Computed values

hybrid DFT (HSE06) run on hexagonal strontium nickelate, +2.4% biaxial strain parallel to (11-20), zero out-of-plane strain finished: calculated band gap = 3.08 eV
r2SCAN+SOC run on Pd-Au-Cu compound PdAuCu3 in C2/c, strained +4.5% in shear between [010] and [100] finished: calculated band gap = 0.00 eV
r2SCAN+rVV10 run on Sn2GeS6 in R-3, under 1 GPa pressure finished: calculated band gap = 1.40 eV
HISS run on Fe-Pt-Ni compound FePt2Ni in P4/mmm, under biaxial strain of -0.75% in the (001) plane finished: calculated band gap = 0.00 eV
B3PW91 run on CdZrO3 (cadmium zirconate) in Pnma, lattice fixed to that of CaZrO3 finished: calculated band gap = 4.36 eV
rev-vdW-DF2 run on Nb-Mo-Pd compound Nb6MoPd in Cmmm finished: calculated band gap = 0.00 eV
hybrid DFT (HSE06) run on ordered MgGeSb1.5P0.5 in C2 finished: calculated band gap = 1.17 eV
CAM-B3LYP run on ZrSn2S4Se2 in Cm, uniaxially strained by +2.4% along [010] finished: calculated band gap = 3.96 eV
DFT (r2SCAN) run on Al5GaP5As in Pmm2 finished: calculated band gap = 1.77 eV
HSE12s run on Sc3As2Te in P-3m1 finished: calculated band gap = 0.00 eV
PBEsol+DMFT run on Ru-Co-Ni-Al compound Ru2CoNiAl4 in P4mm finished: calculated band gap = 0.00 eV
DFT (r2SCAN) run on sanmartinite (zinc tungstate), under 10 GPa pressure finished: calculated band gap = 3.17 eV